formula & space group & method & remark & result \\
\hline
Zr-Ga-Al compound ZrGaAl2 & I4/mmm & LDA & - & energy of formation -0.5 eV/atom \\
In5P2As3 & I-4m2 & r²SCAN & without LO-TO splitting & top optical phonon 315 cm-1 \\